otherwise H-covered Si(111), reaction Ge2H6(g) → Ge2H5* + H* (dissociative adsorption) at two neighbouring top atoms (bare Si and bare Si), 1.15 nm² cell
functional: r2SCAN+rVV10
d(Ge–Si) at the TS (bond formed): 3.57 Å
d(H–Si) at the TS (bond formed): 1.70 Å
transition-state interatomic distance of the Ge–H bond broken in the reaction: 1.72 Å
lower bound on the imaginary vibrational wavenumber of the transition state: 42 1/cm

otherwise H-terminated Si(110), reaction GeH4(g) → GeH3* + H* (dissociative adsorption; GeH3 goes to the Si atom and H to the Ge atom) at two bonded surface atoms (bare Si and bare Ge), 1.25 nm² surface cell
functional: r2SCAN+rVV10
d(Ge–Si) at the TS (bond formed): 2.64 Å
d(H–Ge) at the TS (bond formed): 2.21 Å
transition-state interatomic distance of the Ge–H bond broken in the reaction: 1.90 Å
lower bound on the imaginary vibrational wavenumber of the transition state: 590 1/cm